Computed values

Crystal; Symmetry; Case; Theory; Remark; Electron affinity [eV]
GaAlAsSb; R3m; (11-20) surface, 8.4 Å film; HSE06; -; 3.86
ordered In0.25Ga0.25Al0.5N(010) slab; C2/m, #12; 6.0 Å thick layer; HISS; -; 4.26
K2CdO2(010) slab; Pbcn, #60; 12.3 Å thick layer; HISS; -; 1.80
HgSe (mercury selenide); -; neutral Se vacancy in a sheet, 32-atom supercell; PBEsol; doubtful; 4.18
Rb2CaCl2I2(100) slab; I4/mmm, #139; 13.3 Å thick layer; optB88-vdW; -; 1.60
TaVO5(100) slab; P4/n, #85; 10.2 Å thick layer; MS1; doubtful: the cell's symmetry or starting geometry may have kept it from a lower structure; 5.64
monoclinic zinc diarsenide(001) slab; -; 7.8 Å thick layer; PBEsol; -; 4.03
Cu2HfS3(100) slab; P2_1/m, #11; 18.1 Å thick layer; rev-vdW-DF2; -; 4.57
ordered AlP0.8Sb0.2(100) slab; I-4, #82; 4.4 Å thick layer; r2SCAN+rVV10; -; 4.94
ordered Ta0.5Nb0.5P(010) slab; Pc, #7; 9.4 Å thick layer; r2SCAN; -; 3.99
BaScCuTe3(001) slab; P2_1/m, #11; 9.2 Å thick layer; HSE06; -; 3.63
ordered Cd0.6Zn0.4Te(100) slab; I-4m2, #119; 8.9 Å thick layer; HSE06; -; 3.44